Formula  Symmetry  System  Theory  Remark  Vacuum work function [eV]
CaPt2AlSi  P4/nmm  (100) surface, 12.4 Å film  r2SCAN+SOC  -  3.96
Ta4Mo5  I4/mmm  (110) surface, 13.6 Å film  MS0  -  4.60
LaCoSb2 (100) surface  P4/nmm, no. 129  6.5 Å slab  WC  doubtful  3.68
Zr4C3P (11-20) surface  R-3m, no. 166  5.1 Å slab  r2SCAN+SOC  -  3.64
Nb3WMo2 (010) surface  Cm, no. 8  6.4 Å slab  PBEsol  -  4.19
Nb2WS6  C2/m  sheet, 2 layers  r2SCAN-L  -  5.59
HgAs2 (10-11) surface  P-3m1, no. 164  11.1 Å slab  HSE06  doubtful  4.61
ScZrZn3  -  (010)-oriented slab, thickness: approx. 13 Å, indexing: ordered cell  GAM  -  2.85